First-principles data

When SnH4 on the (101) face of low-cristobalite SiO2 bearing 4.9 single silanol groups per nm² (coverage 0.61 per nm², intact) is calculated with r²SCAN+rVV10, the deformation energy of the surface is 0.00 eV, the adsorbate contribution to the deformation energy is 0.00 eV, the adsorbate-surface interaction energy E_int at the adsorbed geometry is -0.27 eV, the nonlocal dispersion component of E_ads is -0.16 eV, the ZPE change on adsorption is 0.03 eV and the highest harmonic vibrational frequency of the adsorbate is 1946 1/cm.
We ran r²SCAN+rVV10 on propene adsorbed on hydroxylated α-Al2O3(0001), with 15.3 bridging OH per nm² (coverage 0.73 per nm², intact) and found that its deformation energy of the surface is 0.01 eV, its adsorbate contribution to the deformation energy is 0.00 eV, its adsorbate-surface interaction energy E_int at the adsorbed geometry is -0.41 eV and its nonlocal dispersion component of E_ads is -0.20 eV.
We ran r²SCAN+rVV10 on AlMe2(OiPr) adsorbed on bare monoclinic HfO2(-111) (coverage 0.76 per nm², intact) and found that its deformation energy of the surface is 0.96 eV, its adsorbate contribution to the deformation energy is 1.16 eV, its adsorbate-surface interaction energy E_int at the adsorbed geometry is -5.63 eV and its nonlocal dispersion component of E_ads is -0.65 eV.
When BMe3 adsorbed on bare Si(100), with buckled dimers (p(2×2)) (coverage 0.85 per nm², intact) is calculated with r²SCAN+rVV10 (remark: at best metastable, as a reacted form is lower in r2SCAN+rVV10), the deformation energy of the surface is 0.04 eV, the adsorbate contribution to the deformation energy is 0.55 eV, the adsorbate-surface interaction energy E_int at the adsorbed geometry is -1.20 eV and the nonlocal dispersion component of E_ads is -0.29 eV.
When RuCpEt(CO)2 adsorbed on TiN(111), with a full layer of O in the places of the next N, and H on one O in three (coverage 1.08 per nm², intact) is calculated with r²SCAN+rVV10 (remark: an idealized termination), the deformation energy of the surface is 0.04 eV, the adsorbate contribution to the deformation energy is 0.04 eV, the adsorbate-surface interaction energy E_int at the adsorbed geometry is -1.02 eV and the nonlocal dispersion component of E_ads is -0.55 eV.
When SiH3Cl adsorbed on Ru(0001) precovered with 1 ML H in fcc hollows (coverage 0.99 per nm², intact) is calculated with r²SCAN+rVV10, the deformation energy of the surface is 0.00 eV, the adsorbate contribution to the deformation energy is 0.00 eV, the adsorbate-surface interaction energy E_int at the adsorbed geometry is -0.31 eV, the nonlocal dispersion component of E_ads is -0.23 eV, the ZPE change on adsorption is 0.01 eV and the highest harmonic vibrational frequency of the adsorbate is 2251 1/cm.